Calculated properties

compound; space group; theory; result
monoclinic NaSb; P21/c; r2SCAN with spin–orbit coupling; "SOC-induced valence-band spin splitting 0.00 meV; spin-splitting coefficient αVB 0.00 eV Å; spin-orbit-induced spin splitting in the conduction band 0.00 meV; conduction-band spin-splitting coefficient α 0.00 eV Å"
trigonal LiPtIO6; P-31c; r2SCAN with spin–orbit coupling; "SOC-induced valence-band spin splitting 0.00 meV; spin-splitting coefficient αVB 0.00 eV Å; spin-orbit-induced spin splitting in the conduction band 0.00 meV; conduction-band spin-splitting coefficient α 0.00 eV Å"
triclinic C8H10N4O5; P-1; r2SCAN with spin–orbit coupling; "SOC-induced valence-band spin splitting 0.00 meV; spin-splitting coefficient αVB 0.00 eV Å; spin-orbit-induced spin splitting in the conduction band 0.00 meV; conduction-band spin-splitting coefficient α 0.00 eV Å"
monoclinic Na3Y(BO3)2; P21/c; r2SCAN with spin–orbit coupling; "SOC-induced valence-band spin splitting 0.00 meV; spin-splitting coefficient αVB 0.00 eV Å; spin-orbit-induced spin splitting in the conduction band 0.00 meV; conduction-band spin-splitting coefficient α 0.00 eV Å"
monoclinic GeSi2As3; C2/m; r2SCAN with spin–orbit coupling; "SOC-induced valence-band spin splitting 0.00 meV; spin-splitting coefficient αVB 0.00 eV Å; spin-orbit-induced spin splitting in the conduction band 0.00 meV; conduction-band spin-splitting coefficient α 0.00 eV Å"
monoclinic C16H17NO; P21; r2SCAN with spin–orbit coupling; "SOC-induced valence-band spin splitting 0.00 meV; spin-orbit-induced spin splitting in the conduction band 0.00 meV"
Sn(SeO3)2; R3; r2SCAN with spin–orbit coupling; "SOC-induced valence-band spin splitting 3 meV; spin-orbit-induced spin splitting in the conduction band 61 meV"
monoclinic C17H16O2; P21; r2SCAN with spin–orbit coupling; "SOC-induced valence-band spin splitting 0.00 meV; spin-orbit-induced spin splitting in the conduction band 0.00 meV"
cubic Cs2KTlCl6; Fm-3m; r2SCAN with spin–orbit coupling; "SOC-induced valence-band spin splitting 0.00 meV; spin-splitting coefficient αVB 0.00 eV Å; spin-orbit-induced spin splitting in the conduction band 0.00 meV; conduction-band spin-splitting coefficient α 0.00 eV Å"
triclinic K2AgClF6; P-1; r2SCAN with spin–orbit coupling; "SOC-induced valence-band spin splitting 0.00 meV; spin-splitting coefficient αVB 0.00 eV Å; spin-orbit-induced spin splitting in the conduction band 0.00 meV; conduction-band spin-splitting coefficient α 0.00 eV Å"
monoclinic C6H16Cl2N2; P21/c; r2SCAN with spin–orbit coupling; "SOC-induced valence-band spin splitting 0.00 meV; spin-splitting coefficient αVB 0.00 eV Å; spin-orbit-induced spin splitting in the conduction band 0.00 meV; conduction-band spin-splitting coefficient α 0.00 eV Å"
trigonal (NH4)2SnF6; P-3m1; r2SCAN with spin–orbit coupling; "SOC-induced valence-band spin splitting 0.00 meV; spin-splitting coefficient αVB 0.00 eV Å; spin-orbit-induced spin splitting in the conduction band 0.00 meV; conduction-band spin-splitting coefficient α 0.00 eV Å"
trigonal Sr2H2S; P-3m1; r2SCAN with spin–orbit coupling; "SOC-induced valence-band spin splitting 0.00 meV; spin-splitting coefficient αVB 0.00 eV Å; spin-orbit-induced spin splitting in the conduction band 0.00 meV; conduction-band spin-splitting coefficient α 0.00 eV Å"
tetragonal Sr2Ca2Bi2S; I4/mmm; r2SCAN with spin–orbit coupling; "SOC-induced valence-band spin splitting 0.00 meV; spin-splitting coefficient αVB 0.00 eV Å; spin-orbit-induced spin splitting in the conduction band 0.00 meV; conduction-band spin-splitting coefficient α 0.00 eV Å"
triclinic cadmium pyrovanadate (Cd2V2O7); P-1; r2SCAN with spin–orbit coupling; "SOC-induced valence-band spin splitting 0.00 meV; spin-splitting coefficient αVB 0.00 eV Å; spin-orbit-induced spin splitting in the conduction band 0.00 meV; conduction-band spin-splitting coefficient α 0.00 eV Å"
trigonal Cu2MgS2; P-3m1; r2SCAN with spin–orbit coupling; "SOC-induced valence-band spin splitting 0.00 meV; spin-splitting coefficient αVB 0.00 eV Å; spin-orbit-induced spin splitting in the conduction band 0.00 meV; conduction-band spin-splitting coefficient α 0.00 eV Å"